First-principles data

Calculations on W3MoO12 in Pmm2 (+0.75% biaxial strain in the (100) plane) with HSE06@PBE yield a calculated energy gap of 1.99 eV. With SevenNet-l3i5 (machine-learned potential), we obtain for Co<sub>3</sub>FeB<sub>2</sub> in Fmm2, orthorhombic a formation energy of -0.32 eV atom⁻¹. Calculations on LiAgCoF4 in P2 with PBE+U yield a length of lattice vector a of 6.434 Å, a lattice parameter b of 6.434 Å, a cell length c of 9.138 Å and a conventional-cell β of 90.10 degrees. With LAK, we obtain for SrHF in F-43m, cubic (+1.5% biaxial strain in the (001) plane) a calculated minimum vertical band gap of 5.027 eV.